Simulation summary

[HSE06] ordered Hf0.5Zr0.5Pd2 (space group Cmmm): cell volume per atom = 17.0 Å3/atom
[PBEsol] AlBN2 (space group Pmc21), under an applied pressure of 4 GPa: cell volume per atom = 7.9 Å3/atom
[PET-OMAD-S (machine-learned potential)] AuTaZr (space group P4/nmm): cell volume per atom = 18.7 Å3/atom
[PBEsol] Ag4ScMg (space group F-43m): cell volume per atom = 18.7 Å3/atom
[r2SCAN] CuKH2 (space group C2/m), [001] axis strained uniaxially by +2%: cell volume per atom = 15.9 Å3/atom
[Tersoff (force field)] Ge5Si (space group P3m1), [0001] axis strained uniaxially by +0.8%: cell volume per atom = 22.3 Å3/atom
[LDA] MgSrAsH (space group P3m1) (remark: doubtful: it relaxed to a cell whose proportions differ from the given one's by over 8%): cell volume per atom = 18.3 Å3/atom
[MACE-MPA-0 (machine-learned potential)] Co3InAl2 (space group P4/mmm): cell volume per atom = 12.8 Å3/atom
[HSE06] Al2ZnAuLa (space group I-4m2): cell volume per atom = 20.7 Å3/atom
[PBEsol] TaWMoC3 (space group R3): cell volume per atom = 10.6 Å3/atom
[r2SCAN+SOC] Sr6SeSTe4 (space group C2/m): cell volume per atom = 34.7 Å3/atom
[HSE06] NiAlF6 (space group R-3): cell volume per atom = 11.4 Å3/atom